Computed values

Ca1 P2 Pd2 (space group I4/mmm), biaxially strained by +1% in the (001) plane | DFT-PBEsol | density of states within about 0.2 eV of the Fermi level 0.353 states/eV per atom | energy relative to the unstrained cell 1.616 meV/atom | mean in-plane stress, positive in tension 1.568 GPa
Ge2 Pt2 Th1 (space group I4/mmm) | DFT-r2SCAN | density of states within about 0.2 eV of the Fermi level 0.437 states/eV per atom
Co1 Hf1 Ni1 Si2 (space group I-4m2), [100], [001] shear strain component = +2.25% | DFT-PBEsol | density of states within about 0.2 eV of the Fermi level 0.695 states/eV per atom | spin polarisation near the Fermi level 5.05 % | largest spin moment on one atom 0.276 μB | energy relative to the unstrained cell 2.248 meV/atom | shear stress 2.446 GPa
CsCl-type MgPd (space group Pm-3m), +1% uniaxial strain along [001] | DFT-PBEsol | density of states within about 0.2 eV of the Fermi level 0.422 states/eV per atom | energy relative to the unstrained cell -0.273 meV/atom | uniaxial stress, positive in tension -0.928 GPa
Se4 Sn1 Ta1 (space group P2/m), in the TaPtSe4 lattice | DFT (LDA) | density of states within about 0.2 eV of the Fermi level 0.404 states/eV per atom
Cu1 La1 Pb1 (space group P6_3/mmc) | WC (remark: doubtful) | density of states within about 0.2 eV of the Fermi level 0.287 states/eV per atom
Al1 Cu1 Ni1 (space group P3m1) | DFT-r2SCAN | density of states within about 0.2 eV of the Fermi level 0.503 states/eV per atom | mean Fermi velocity 5.150 10⁵ m/s
C3 Nb2 Ta1 (space group Immm), in the TaNb2N3 lattice | DFT-r2SCAN | density of states within about 0.2 eV of the Fermi level 0.304 states/eV per atom
Hf2ZrNb2N5 (space group R3m) | DFT-r2SCAN | density of states within about 0.2 eV of the Fermi level 0.320 states/eV per atom
Fe1 Si1 Zn2 (space group Fm-3m), pressure: 12 GPa | DFT-PBEsol | density of states within about 0.2 eV of the Fermi level 0.798 states/eV per atom | spin polarisation near the Fermi level -53.73 % | largest spin moment on one atom 1.435 μB
Fe2 Ir1 Os1 Ta4 (space group R-3m), uniaxially strained by -2.4% along [0001] | DFT-PBE | density of states within about 0.2 eV of the Fermi level 0.825 states/eV per atom | spin polarisation near the Fermi level 28.17 % | largest spin moment on one atom 1.781 μB | energy relative to the unstrained cell 6.739 meV/atom | uniaxial stress, positive in tension -6.016 GPa
Al2Cu (space group P-3m1) | WC | density of states within about 0.2 eV of the Fermi level 0.227 states/eV per atom | mean Fermi velocity 10.55 10⁵ m/s
Ti2PdNiSi4 (space group Pm), at 3 GPa | WC | density of states within about 0.2 eV of the Fermi level 0.440 states/eV per atom
NbWS4 (space group Cm), +0.8% uniaxial strain along [001] | vdW-DF-C09 | density of states within about 0.2 eV of the Fermi level 0.456 states/eV per atom
ordered Si0.5Ge0.5 (space group I-4m2), pressure: 2 GPa | DFT-r2SCAN | density of states within about 0.2 eV of the Fermi level 0.332 states/eV per atom | mean Fermi velocity 13.80 10⁵ m/s | enthalpy relative to the wurtzite structure 362.9 meV/atom
dimolybdenum nitride (space group R-3m) | RPBE | density of states within about 0.2 eV of the Fermi level 0.563 states/eV per atom | mean Fermi velocity 4.117 10⁵ m/s